Crystal & Space group & Method & Result & experiment \\
\hline
cubic tantalum iridium silicide (TaIrSi) & F$\bar{4}$3m & r2SCAN & density 12.86 g/cm^3; signed distance to the hull of all other phases (positive above) 45 meV/atom; cohesive energy per atom 7.42 eV/atom & - \\
wurtzite-stannite Cu$_2$MnGeS$_4$ & - & r2SCAN+rVV10 & density 4.23 g/cm^3; signed distance to the hull of all other phases (positive above) 2 meV/atom; cohesive energy per atom 4.10 eV/atom & density 4.0999 g/cm³ (orthorhombic, X-ray density) \\
zavaritskite (BiOF) & - & PBE & density 8.99 g/cm^3; signed distance to the hull of all other phases (positive above) 11 meV/atom; cohesive energy per atom 4.06 eV/atom & density 9.1 g/cm³ (E0_1 type) \\
tetragonal gadolinium manganese oxide (GdMnO$_4$) & P4/nmm & r2SCAN+U & density 6.66 g/cm^3; signed distance to the hull of all other phases (positive above) 277 meV/atom; D(E$_F$) 0.19 per eV per atom & - \\
hexagonal hafnium sulfide (Hf$_4$S) & P6$_3$/mmc & r2SCAN+rVV10 & density 12.12 g/cm^3; signed distance to the hull of all other phases (positive above) 43 meV/atom; cohesive energy per atom 6.64 eV/atom; D(E$_F$) 0.59 per eV per atom & - \\
orthorhombic rubidium molybdenum rhenium arsenide (RbMoReAs$_2$) & Amm2 & r2SCAN & density 5.98 g/cm^3; signed distance to the hull of all other phases (positive above) -25 meV/atom; cohesive energy per atom 4.32 eV/atom & - \\
NaInSn2 & C2221 & r2SCAN & density 5.16 g/cm^3; cohesive energy per atom 2.69 eV/atom & - \\
Eu2ZnH4Cl2 & P3 & r2SCAN & density 4.69 g/cm^3; signed distance to the hull of all other phases (positive above) 56 meV/atom; cohesive energy per atom 3.11 eV/atom & - \\